According to GGA-PBEsol, a CdAs₂O₆(11-20) slab in P-31m (7.3 Å slab) has an electron affinity (EA) of 6.09 eV.